Simulation summary

Al<sub>3</sub>B<sub>2</sub>P<sub>3</sub>Sb<sub>2</sub> in R3m, no. 160 / BLYP / DOS near E<sub>F</sub> (about ±0.2 eV) 0.113 states/eV per atom
TlBr2I in P63/mmc / DFT-r2SCAN (remark: without LO-TO splitting) / ω<sub>max</sub>(Γ) 201 cm-1